DFT results

PbLaSbO6 (P312, #149) / r2SCAN (remark: without LO-TO splitting) / ω_max(Γ) 658 cm^-1
Ga3Ru2 (I4/mmm, #139), under uniaxial strain of +1.5% in the [100] direction, other dimensions fixed / MACE-MPA-0 (machine-learned potential) (remark: without LO-TO splitting) / ω_max(Γ) 207 cm^-1
RaNa4P2 (R-3m, #166), [1-100] axis strained uniaxially by -3% / PBEsol (remark: without LO-TO splitting) / ω_max(Γ) 256 cm^-1
Ca2ZnO3 (Immm) / SevenNet-l3i5 (machine-learned potential) (remark: without LO-TO splitting) / ω_max(Γ) 644 cm^-1
TaPd3 (Pmmn), on the lattice of TaNi3 / MACE-MPA-0 (machine-learned potential) (remark: without LO-TO splitting) / ω_max(Γ) 349 cm^-1
ordered ZnSi0.5Ge0.5Se3 (R3, #146), [0001] axis strained uniaxially by +1.5% / optPBE-vdW (remark: without LO-TO splitting) / ω_max(Γ) 331 cm^-1
Na2CdZrO4 (I-4) / PBEsol (remark: without LO-TO splitting) / ω_max(Γ) 698 cm^-1
Cs2SnCl2I2 (I4/mmm), +1.6% biaxial strain in the (100) plane / HSE06 (remark: without LO-TO splitting) / ω_max(Γ) 111 cm^-1
Heusler TiCo2Mn, at the lattice parameters of MnCo2Sn / PBEsol (remark: without LO-TO splitting) / ω_max(Γ) 233 cm^-1
Sn4Cu3 (C2/m, #12) / r2SCAN (remark: without LO-TO splitting) / ω_max(Γ) 202 cm^-1
La3CaMg2 (P4/mmm) / PBEsol (remark: without LO-TO splitting) / ω_max(Γ) 209 cm^-1
GaBaSiF (P4/nmm, #129) / PET-MAD-S 1.6 (machine-learned potential) (remark: without LO-TO splitting) / ω_max(Γ) 315 cm^-1